Simulation summary

homogeneous gas-phase silylation step NbBr₅ + SiH₂Cl₂ → Nb(SiHCl₂)Br₄ + HBr
functional: ωB97X-D3(BJ)
Nb-Br distance (reacting bond in the first reactant): 2.45 Å
Nb-Br Mayer bond order (reacting bond in the first reactant): 1.16
Hirshfeld charge on the Nb in the first reactant: 0.61 e
H-Si distance (reacting bond in the second reactant): 1.47 Å
H-Si Mayer bond order (reacting bond in the second reactant): 0.94